According to HSE06 with spin–orbit coupling, p-type conduction in mixed-valence perovskite CsAuI₃ has a Seebeck coefficient at 900 K and a carrier concentration of 1e+18 cm⁻³ of 137 μV/K, a Seebeck coefficient at 900 K and a carrier concentration of 1e+19 cm⁻³ of 410 μV/K, a Seebeck coefficient at 900 K and a carrier concentration of 1e+20 cm⁻³ of 246 μV/K and a Seebeck coefficient at 900 K and a carrier concentration of 1e+21 cm⁻³ of 81 μV/K.